Calculated properties

AlCd2AgSe4 (P1, No. 1) (P1-ordered, unlike-pair fraction 50%) was studied in DFT (r2SCAN), where its energy relative to the ordered Cm structure equals -0.279 meV atom⁻¹.

cubic CuLaO3 (under 16 GPa pressure) was studied in r2SCAN+SOC, where its near-Fermi-level density of states (DOS, window half-width ≈ 0.2 eV) equals 0.203 states/eV per atom.

Within DFT (r2SCAN), CaTiH5 (Imma) is found to have a crystallographic density D_x of 1.962 g/cm3, an average nearest-neighbor distance of 1.893 angstrom, a cell length a of 6.576 angstrom, a unit-cell parameter b of 7.022 angstrom, a unit cell dimension c of 6.817 angstrom and a mean first-shell distance ⟨R⟩ for the H site of 1.832 angstrom.

Within PBEsol+DMFT, CoNaRb2H6 (P-3m1, No. 164) is found to have a largest long-lived d-shell local moment in the paramagnetic state of 0.010 μB and a maximum short-time (τ = 0) d-shell moment of 1.163 μB.

Within DFT-PBEsol, MnV4 (I4/m, No. 87) is found to have a lowest zone-centre optic mode frequency (negative when imaginary) of 209.0 cm⁻¹.

Within LDA (VWN), AlB2-type PuB2 (P6/mmm) (remark: not the ground state) is found to have a magnetization M of 1.27 μB/atom.

Within HSE06+D3, C6Br4O6Ru2 (C2/m, No. 12) (strained +1.2% in shear between [100] and [010]) is found to have a calculated bandgap of 3.55 eV.

Within DFT (LDA), half-Heusler TiNiPb (F-43m) is found to have a lowest zone-centre optic mode frequency (negative when imaginary) of 205.7 cm⁻¹.